Relaxed structures from a DFT study of Ca on Hf's site next to Sn on Hf's site in HfO2 (P21/c)

They can include metastable forms, forms that only their symmetry keeps from distorting, and reference structures, such as a clean host or a free molecule. Many lattices were held, and may come from another functional. Learned potentials proposed many of the starting structures, and made any amorphous part.

A supercell with the defect (1 Ca, 46 Hf, 96 O and 1 Sn atoms, charge -1, net moment 1 μB), relaxed in HSE06:
144
Lattice="-4.2489 10.3633 -5.2169 4.2489 10.3633 5.2169 11.0918 -5.1816 -5.2374" pbc="T T T"
Ca 7.795 5.312 -8.946
O 6.081 6.567 -7.869
O 6.565 3.741 -7.699
O 6.681 9.042 -7.734
O 8.478 0.877 -7.056
O 3.343 6.021 -7.027
O 8.472 11.244 -7.047
O 8.529 6.059 -6.917
Hf 5.112 4.97 -6.778
Hf 5.096 10.135 -6.77
Hf 7.291 2.364 -6.319
Hf 2.222 7.549 -6.327
Hf 7.298 7.521 -6.327
O -1.243 8.639 -6.052
O 8.997 -1.692 -6.031
O 3.911 3.458 -6.028
O 9.012 3.455 -6.025
O 3.912 8.634 -6.038
O 9.017 8.65 -6.025
O 10.785 -3.862 -5.432
O 10.848 1.257 -5.366
O 0.628 6.389 -5.366
O 10.83 11.579 -5.358
O 5.735 1.253 -5.344
O 5.732 6.426 -5.307
O 10.882 6.461 -5.298
O 0.634 11.595 -5.343
O 5.727 11.617 -5.349
O 6.224 3.925 -5.106
O 1.095 9.046 -5.081
O 6.205 9.109 -5.122
O -2.136 12.188 -4.471
O 8.04 1.711 -4.417
O 2.929 6.9 -4.431
O 8.024 6.926 -4.389
O 2.925 12.087 -4.431
O 8.033 12.079 -4.433
Sn -0.46 7.808 -4.313
Hf 4.66 2.809 -4.155
Hf -0.48 13.182 -4.152
Hf 4.648 13.159 -4.158
Hf 9.757 13.173 -4.159
Hf 9.801 -2.426 -4.141
Hf 9.747 2.807 -4.138
Hf 4.649 7.992 -4.146
Hf 9.747 7.991 -4.139
Hf 6.884 0.202 -3.695
Hf 11.978 0.21 -3.711
Hf 1.787 5.381 -3.691
Hf 6.861 5.403 -3.7
Hf 11.993 5.413 -3.681
Hf 1.728 10.6 -3.701
Hf 6.866 10.578 -3.712
Hf 11.961 10.56 -3.711
Hf 6.872 15.758 -3.707
O 8.598 -0.888 -3.42
O 3.497 4.328 -3.43
O 8.587 4.324 -3.43
O 3.458 9.497 -3.428
O 8.582 9.497 -3.419
O 3.47 14.674 -3.441
O 8.575 14.677 -3.436
O -1.147 9.405 -3.323
O 0.23 6.611 -2.762
O 10.403 11.645 -2.752
O 5.31 1.331 -2.733
O 10.412 1.332 -2.746
O 5.298 6.529 -2.72
O 10.403 6.517 -2.722
O 5.305 11.694 -2.745
O 0.207 11.758 -2.698
O 5.302 16.882 -2.74
O 5.782 -1.337 -2.492
O 5.787 3.846 -2.507
O 10.876 3.847 -2.497
O 0.665 3.882 -2.5
O 5.774 9.03 -2.515
O 10.891 9.018 -2.506
O 5.773 14.199 -2.516
O 0.681 14.252 -2.481
O 0.766 9.184 -2.348
O 2.503 0.863 -1.823
O 7.615 0.855 -1.814
O 7.593 6.037 -1.797
O 2.493 6.051 -1.808
O 12.715 6.063 -1.821
O 7.604 11.225 -1.816
O 2.519 11.267 -1.828
O 2.499 16.413 -1.819
Hf 4.214 10.162 -1.552
Hf 4.205 15.308 -1.57
Hf 4.207 -0.217 -1.538
Hf -0.918 4.951 -1.519
Hf 4.236 4.971 -1.53
Hf 9.325 4.969 -1.535
Hf 9.327 10.15 -1.541
Hf -0.914 15.317 -1.523
Hf -0.906 10.193 -1.398
Hf 1.336 2.372 -1.058
Hf 6.439 2.369 -1.098
Hf 11.544 2.379 -1.099
Hf 1.329 7.542 -1.06
Hf 6.434 7.561 -1.092
Hf 11.549 7.56 -1.083
Hf 6.451 12.745 -1.094
Hf 1.328 12.757 -1.084
Hf 1.248 17.925 -1.125
O 3.069 3.487 -0.851
O 8.16 3.443 -0.831
O 13.202 3.498 -0.816
O 8.154 8.633 -0.82
O 3.025 8.664 -0.807
O 3.051 13.826 -0.811
O 4.864 6.447 -0.114
O 9.976 6.438 -0.124
O 4.881 11.625 -0.137
O 0.162 19.365 -0.004
O 0.234 3.941 0.111
O 5.37 3.933 0.096
O 10.445 3.929 0.104
O 5.345 9.115 0.086
O 10.453 9.107 0.107
O 0.239 14.273 0.125
O 5.365 14.283 0.103
O 0.221 9.109 0.169
O 2.064 6.91 0.795
O 7.168 6.914 0.798
O 12.282 6.909 0.793
O 2.091 12.082 0.801
O 7.186 12.092 0.792
O 2.004 17.269 0.78
Hf 3.783 8.01 1.07
Hf 8.893 7.985 1.072
Hf 3.8 13.174 1.079
Hf 5.994 5.401 1.523
Hf 6.005 10.589 1.507
O 2.627 4.35 1.794
O 2.604 9.493 1.816
O 7.732 9.501 1.787
O 2.617 14.686 1.797
O 4.424 6.54 2.485
O 4.459 11.706 2.463
O 4.926 9.045 2.674
Hf 3.358 10.156 3.707
